GaAl2In2P4As [Imm2, orthorhombic] / HSE06 / theoretical band gap: 2.04 eV
CaSr3Se8 [P2, monoclinic], [001] axis strained uniaxially by +1.6% / PET-MAD-S 1.6+D3(BJ) (machine-learned potential) (remark: without LO-TO splitting) / highest zone-center phonon frequency: 256 cm-1
Mg2ZrTiO6 [C2/m] / HSE06 / theoretical band gap: 3.83 eV
BiSnHf2Sb2 [Cm, monoclinic] / HSE03 / density of states within about 0.4 eV of the Fermi level: 0.324 states/eV per atom / energy of mixing from Hf2SnSb3 and Hf2SnBi3 in the P-4m2 structure: 14.97 meV/atom
IrCoHf2Zr2Si4 [C222, orthorhombic] / r2SCAN / lowest optical phonon at the zone centre (negative if imaginary): 44.21 cm⁻¹
MoTa7 [Cmmm, orthorhombic], -2.4% isotropic strain within the (010) plane / PET-OMat-S (machine-learned potential) / lowest optical phonon at the zone centre (negative if imaginary): 89.98 cm⁻¹
GeSi5 [I-4m2, tetragonal], under 2 GPa pressure / vdW-DF3-opt2 / volume: 20.2 Å³/atom
FeLiO6Cl [P312, trigonal] / MACE-MPA-0 (machine-learned potential) / elastic constant C11: 121.2 GPa / elastic constant C12: 75.72 GPa / elastic constant C13: 7.80 GPa / elastic constant C33: 35.51 GPa / elastic constant C44: -3.70 GPa